{"compound": "indium oxide bromide", "space_group": "Pmmn", "system": "+4.5% strain along [010], no Poisson relaxation", "method": "PET-OMat-S+D3(BJ) (machine-learned potential)", "lowest optical phonon frequency at Γ (imaginary shown as negative) [cm⁻¹]": 47.87}
{"compound": "Bi3AlO6", "space_group": "R3", "method": "r2SCAN", "average electron effective mass [m_0]": 1.41}
{"compound": "AgCu5Sn2", "space_group": "Pmm2", "system": "biaxial ε_∥ = +0.8%, (001) plane", "method": "PBEsol", "remark": "doubtful: the k-mesh, or the interpolation on it, may be too coarse", "strain energy [meV per atom]": 0.833}
{"compound": "Nb4FeSi", "space_group": "P4/mcc", "method": "PBEsol", "mean density of states in a window of roughly ±0.4 eV centred on E_F [states/eV per atom]": 1.019}
{"compound": "Y3Sc2AlN6", "space_group": "Cm", "method": "PBEsol", "calculated E_gap [eV]": 0.2}
{"compound": "orthorhombic tridymite (silicon(IV) oxide)", "space_group": "C2221", "system": "+3% strain along [010], no Poisson relaxation", "measured": "unstrained SiO2 (phase not stated): band gap 9.0 eV (300 K)", "method": "GLLB-SC", "calculated E_gap [eV]": 9.9}
{"compound": "Mo2Se3Te", "space_group": "P-3m1", "method": "PBE+D3(BJ)", "lowest optical phonon frequency at Γ (imaginary shown as negative) [cm⁻¹]": 19.19}
{"compound": "Mg2CdZnO4", "space_group": "C2/m", "system": "biaxial ε_∥ = +1%, (100) plane", "method": "PBEsol", "strain energy [meV per atom]": 1.879, "average in-plane stress (σ_xx + σ_yy)/2 (tensile > 0) [GPa]": 2.809}